The Ca–N complex (Ca_Zr–N_O) in m-zirconia (charge +2, spin 1/2, on the O site with 3 Zr at a mean 2.09 Å, about C1 symmetry, nucleus: Zr with 7 O at 2.04 to 2.32 Å, 3.12 Å from the atom with the most spin) was studied in HSE06, where its ⁹¹Zr nuclear quadrupole coupling constant (NQCC) equals -37.3 MHz, its asymmetry parameter of the electric-field-gradient (EFG) tensor equals 0.39, its spin density integrated over the atom's Voronoi cell equals 0.009 electrons, its N_s↑ − N_s↓ in the atom's PAW sphere equals 0.002 electrons, its p-orbital spin population in the atom's PAW sphere equals 0.001 electrons and its atomic d spin population ρ_d (PAW sphere) equals 0.005 electrons.